Simulation summary

crystal  space group  case  method  remark  result
rhombohedral Sc2In2YN5  R3m, rhombohedral  -  r2SCAN  -  lowest optical phonon at the zone centre (negative if imaginary) 80.57 cm⁻¹; lattice thermal conductivity across the c axis at 300 K 10.39 W/(m K)
tetragonal Mo2IrNiCu2Al2  P-4m2, tetragonal  -  PET-OMat-S (machine-learned potential)  doubtful: it relaxed to a cell whose proportions differ from the given one's by over 8%  lowest optical phonon at the zone centre (negative if imaginary) 75.22 cm⁻¹
trigonal ScInPbCl6  P312, trigonal  at the lattice parameters of ScInPbBr6  r2SCAN  -  lowest optical phonon at the zone centre (negative if imaginary) -29.45 cm⁻¹
tetragonal Ti4AuCu  P4/mmm, tetragonal  -  PBEsol  -  lowest optical phonon at the zone centre (negative if imaginary) 83.12 cm⁻¹
monoclinic BeZn3Te3S  Cm, monoclinic  -  r2SCAN  -  lowest optical phonon at the zone centre (negative if imaginary) 70.17 cm⁻¹; mean electronic relative permittivity 7.178; long-wavelength refractive index (mean over directions) 2.679
HgZrPd  P4/nmm  -  r2SCAN  -  lowest optical phonon at the zone centre (negative if imaginary) 50.78 cm⁻¹
Ni2SnO4  Fd-3m  -  r2SCAN  not the ground state  lowest optical phonon at the zone centre (negative if imaginary) 145.7 cm⁻¹
Cu2CdPbS2Se2  C2  +1.2% shear strain between [010] and [100]  r2SCAN  -  lowest optical phonon at the zone centre (negative if imaginary) 54.04 cm⁻¹
orthorhombic ordered Nb0.5Ta0.5Al  Cmmm, orthorhombic  -  PBEsol  -  lowest optical phonon at the zone centre (negative if imaginary) 93.66 cm⁻¹
cubic TaCu2In  Fm-3m, cubic  +2% equibiaxial strain in (110)  PET-OMat-S (machine-learned potential)  -  lowest optical phonon at the zone centre (negative if imaginary) 121.8 cm⁻¹
B1 scandium nitride  -  -1.5% equibiaxial strain in (110)  optB88-vdW  -  lowest optical phonon at the zone centre (negative if imaginary) 285.5 cm⁻¹
HgSc2Se2Te2  C2  +3% biaxial strain in the (001) plane  r2SCAN  -  lowest optical phonon at the zone centre (negative if imaginary) 19.15 cm⁻¹; mean electronic relative permittivity 6.971; long-wavelength refractive index (mean over directions) 2.640